the (112) MnRh2Sb surface [I4/mmm] was studied in r2SCAN meta-GGA, where its surface energy equals 1.15 J/m².
Within DFT (PBEsol), MnP-type iridium monosilicide is found to have a shear modulus of 94 GPa and a Young's modulus of 248 GPa.
Within r²SCAN+rVV10, BaLi4As2 [R-3m] is found to have a calculated band gap of 0.97 eV.
Within r²SCAN+U, FeSrSbO5 [Pbam] is found to have a net magnetic moment of 0.00 μB per atom.
Sr2Ca2Sb2O [I4/mmm] was studied in the RPA on formation and cohesion (on r²SCAN's orbitals), where its cohesive energy by the RPA equals 3.88 eV per atom and its formation energy by the RPA equals -1.87 eV per atom.
Within r2SCAN meta-GGA, Ba2O5Se [C2/m] is found to have a calculated band gap of 2.66 eV.
RuCoSrO5 [P21/c] was studied in HSE06 hybrid DFT, where its formation energy equals -1.59 eV per atom.
Co3MnSi4 [R3] was studied in PBEsol+DMFT at 600 K with a fixed double counting, where its magnetic ions' share of the states at the poorer edge of the gap by DMFT, taken as 0 if there is no gap or a wide band sets it equals 0.00 % and its mean lasting moment of the Mn atoms by DMFT equals 0.48 μB.